First-principles data

Within HSE06, B2 Nb1 Ti1 [No. 6] is found to have an electronic DOS in a window of about ±0.4 eV centered on the Fermi energy of 0.296 states/eV per atom, a Γ-point frequency of the computational cell's topmost phonon branch of 718.0 cm⁻¹ and an E$_{mix}$ (ref. NbB and TiB, both Cmcm) of -10.96 meV/atom.